r²SCAN fit to orders, mean field predicts that AsLiMn (space group P4/nmm) (transition: Néel) has a mean-field T_N from exchange constants fitted to magnetic orderings of 1625 K.
r²SCAN+U fit to orders, mean field predicts that MgMo2O6Ti (space group Imm2) (transition: Néel) has a mean-field T_N from exchange constants fitted to magnetic orderings of 119 K.